First-principles data

GGA-PBEsol run on Ni5Cu4 (I4/mmm), (001) surface, 3.5 Å film finished: surface energy γ = 2.28 J m-2